Calculated properties

We ran DFT-r2SCAN on Cu2MgIn2S5 [Cm, No. 8] and found that its bulk elastic modulus is 70 GPa.
We ran DFT-r2SCAN on Cd2HfNbO6 [R-3, No. 148] and found that its bulk elastic modulus is 101 GPa.
When Rb4NaEr2(SeO3)F9 [R3m, No. 160] is calculated with DFT-HSE06 (remark: 4f levels left out), the calculated band gap is 6.67 eV.
When La2Zn6Sn3 [P-62m, No. 189] is calculated with DFT-r2SCAN, the crystallographic density D_x is 7.06 g/cc, the crystal binding energy relative to isolated atoms is 2.82 eV atom⁻¹ and the density of states at the Fermi level is 0.168 per eV per atom.